First-principles data

We ran r2SCAN ΔSCF on V_{O} in ZnGaInO4 (P2/m) (Ga and Zn ordered in rows, charge 0, on the O site with 2 Ga at 1.88 to 2.15 Å and 2 Zn at 1.97 Å, atom: Ga with 4 O at 1.95 to 2.19 Å, 1.6 Å from the defect) (remark: such values missed their lab check, which had only other elements) and found that its ΔBE(Ga 2p) vs. defect-free bulk is -0.42 eV, its Ga 2p BE shift due to initial-state effects, relative to the perfect lattice is 0.15 eV and its core-hole screening component of the gallium 2p XPS chemical shift vs. the defect-free crystal is -0.57 eV.